Computed values

hexagonal Mg3Ru3Ga2B [P-62m], point defect Mg_Ru^0, 27-atom cell, from the pure elements
functional: optB88-vdW
remark: doubtful: it includes the strain energy of another functional's geometry
formation energy: 0.65 eV

orthorhombic Ba2MgZn3Ga4 [C222], point defect Au_Zn (5-fold site), 1 in 9
functional: hybrid DFT (HSE06)
DOS within ~0.4 eV of EF: 0.446 states/eV per atom

Fe4PtPd [P2/m]
functional: PET-OMat-S (machine-learned potential)
atomic volume: 13.3 Å3/atom

trigonal Ta2W2S3Se5 [P3m1], point defect v_W^0 (site 2 of 2), 48-atom cell, from the pure elements
functional: r²SCAN-L
remark: doubtful: it includes the strain energy of another functional's geometry
formation energy: 4.84 eV

cubic ZrOsFeSn [P-43m]
functional: OFR2
remark: doubtful: it includes the strain energy of another functional's geometry
ΔEf: -0.24 eV/atom

tetragonal CsNa2TaS4 [I-42m]
functional: r²SCAN+SOC
me*: 1.09 m₀

monoclinic W5Mo7 [C2/m]
functional: DFT (r2SCAN)
atomic volume: 15.8 Å3/atom

tetragonal Ba4CaF10 [I4/m]
functional: DFT (r2SCAN)
remark: doubtful
hole effective mass mh* harmonically averaged over directions: 3.895 m₀

InGa4Bi, (11-20) slab, about 7 Å thick
functional: DFT (PBEsol)
remark: doubtful
DOS within ~0.2 eV of EF: 0.411 states/eV per atom

trigonal Ta2NbMoCo8 [P3m1], point defect v_Ta^0 (next to 12 Co, 1 Mo and 3 Nb), 36-atom cell
functional: PBEsol+DMFT
maximum long-time d-shell magnetic moment in the paramagnetic phase: 0.346 μB
largest instantaneous d-shell moment m_inst: 1.812 μB

hexagonal Pd6Ag2Ge [P-62m]
functional: hybrid DFT (HSE06)
DOS within ~0.4 eV of EF: 0.293 states/eV per atom

RaMg2S3 [Immm], (010) surface, 10.4 Å film
functional: PET-MAD-S 1.6 (machine-learned potential)
specific surface energy: 0.54 J/m^2

AlB2-type NbB2, point defect In_Nb, 1 in 8
functional: MACE-MPA-0 (machine-learned potential)
substitution energy: 5.18 eV

rhombohedral In3Se4 [R-3m], point defect Sb_In (6-fold site), 1 in 12
functional: r²SCAN+rVV10
substitution energy: 1.39 eV

HgTe [F-43m], Ni substituting for Hg, 1 in 16
functional: MS-PBEl
remark: doubtful: it includes the strain energy of another functional's geometry
substitution energy: 0.88 eV

rhombohedral Zr2ZnN [R-3m], point defect Ti_Zr, 1 in 14
functional: DFT (r2SCAN)
DOS within ~0.4 eV of EF: 0.441 states/eV per atom

triclinic CrGe2F6 [P-1], 2D form, 1 layer
functional: BEEF-vdW
ΔEf: -2.27 eV/atom

ZnGa2O4 [Imma], neutral Ga-on-Zn antisite, 28-atom cell
functional: DFT (r2SCAN)
average outward movement of the atoms coordinating the defect site: -0.083 Å
largest host-atom relaxation distance: 0.096 Å

Co3Pt5 [P4/mmm], (110) surface, 9.5 Å film
functional: MEAM (force field)
specific surface energy: 2.32 J/m^2

monoclinic Bi2STeI2 [Pm], 2D form, 2 layers
functional: HSE06+D3
energy of cleavage: 0.17 J/m^2

Zr2VS4Te2, point defect Cl_Te (next to 2 V and 1 Zr) in a sheet, 1 in 6
functional: hybrid DFT (HSE06)
remark: doubtful: it includes the strain energy of another functional's geometry
substitution energy: -1.87 eV

tetragonal BeZn4S5 [I-4m2], (100)-oriented surface, 3.7 Å film
functional: DFT (PBEsol)
valence band maximum below the vacuum level: 6.02 eV

rhombohedral Ta3NbC4 [R-3m]
functional: DFT (r2SCAN)
a-axis lattice constant: 3.157 Å
cell length c: 61.96 Å

monoclinic Sn2TeSeO10 [C2]
functional: MACE-MPA-0 (machine-learned potential)
ΔEf: -1.14 eV/atom